{"compound": "Mg3Si9B36C", "space_group": "R3m, No. 160", "system": "at 300 kelvin", "method": "r²SCAN", "κL along a in a single 100 nm grain [W/mK]": 2.4, "b-axis κph within one 100 nm crystallite [W/mK]": 2.4, "lattice contribution to the thermal conductivity along c within one grain of size 100 nm [W/mK]": 1.9}
{"compound": "witherite (BaCO3)", "space_group": "Pnma", "system": "at 300 K", "method": "r²SCAN", "κL along a in a single 100 nm grain [W/mK]": 2.1, "b-axis κph within one 100 nm crystallite [W/mK]": 2.4, "lattice contribution to the thermal conductivity along c within one grain of size 100 nm [W/mK]": 2.3}
{"compound": "K2Ca(CO3)2", "space_group": "R-3m", "system": "at 300 K", "method": "r²SCAN", "κL along a in a single 100 nm grain [W/mK]": 2.3, "b-axis κph within one 100 nm crystallite [W/mK]": 2.3, "lattice contribution to the thermal conductivity along c within one grain of size 100 nm [W/mK]": 1.5}
{"compound": "MgMoTeO6", "space_group": "P2_12_12, No. 18", "system": "at 300 kelvin", "method": "r²SCAN+rVV10", "κL along a in a single 100 nm grain [W/mK]": 3.0, "b-axis κph within one 100 nm crystallite [W/mK]": 3.4, "lattice contribution to the thermal conductivity along c within one grain of size 100 nm [W/mK]": 1.0}
{"compound": "SrB12H12", "space_group": "P31c, No. 159", "system": "at 300 kelvin", "method": "r²SCAN", "κL along a in a single 100 nm grain [W/mK]": 1.2, "b-axis κph within one 100 nm crystallite [W/mK]": 1.2, "lattice contribution to the thermal conductivity along c within one grain of size 100 nm [W/mK]": 1.6}
{"compound": "LiLa(CO3)2", "space_group": "C2/c", "system": "at 300 K", "method": "r²SCAN", "κL along a in a single 100 nm grain [W/mK]": 2.6, "lattice contribution to the thermal conductivity along c within one grain of size 100 nm [W/mK]": 1.9}
{"compound": "TiSnO4", "space_group": "I4_1md, No. 109", "system": "at 300 kelvin", "method": "r²SCAN", "κL along a in a single 100 nm grain [W/mK]": 3.0, "b-axis κph within one 100 nm crystallite [W/mK]": 3.0, "lattice contribution to the thermal conductivity along c within one grain of size 100 nm [W/mK]": 3.0}
{"compound": "SrO3", "space_group": "Aea2, No. 41", "system": "at 300 kelvin", "method": "r²SCAN", "κL along a in a single 100 nm grain [W/mK]": 2.5, "b-axis κph within one 100 nm crystallite [W/mK]": 2.7}
{"compound": "Sr2BN2I", "space_group": "P2_1/m, No. 11", "system": "at 600 kelvin", "method": "r²SCAN", "b-axis κph within one 100 nm crystallite [W/mK]": 1.5}
{"compound": "KBe2(BO3)F2", "space_group": "R-3c, No. 167", "system": "at 300 kelvin", "method": "r²SCAN", "κL along a in a single 100 nm grain [W/mK]": 4.7, "b-axis κph within one 100 nm crystallite [W/mK]": 4.7, "lattice contribution to the thermal conductivity along c within one grain of size 100 nm [W/mK]": 1.1}
{"compound": "RbLi2Ga2(BO3)3", "space_group": "P2/c", "system": "at 300 K", "method": "r²SCAN", "κL along a in a single 100 nm grain [W/mK]": 1.9, "b-axis κph within one 100 nm crystallite [W/mK]": 2.2, "lattice contribution to the thermal conductivity along c within one grain of size 100 nm [W/mK]": 1.5}
{"compound": "MgH2Se2O8", "space_group": "P2_1/c, No. 14", "system": "at 300 kelvin", "method": "r²SCAN", "κL along a in a single 100 nm grain [W/mK]": 2.2, "b-axis κph within one 100 nm crystallite [W/mK]": 2.3, "lattice contribution to the thermal conductivity along c within one grain of size 100 nm [W/mK]": 1.6}